Compound	Symmetry	Functional	V/N [A^3/atom]
As4Ni3Ti2	P21/m, no. 11	r2SCAN+rVV10	15
Mn7Zr6	C2/m, no. 12	r2SCAN meta-GGA	18
BeFe3Sc3Si2	P-62m, no. 189	r2SCAN meta-GGA	15
Ti5VCrBi	Pmm2	r2SCAN meta-GGA	17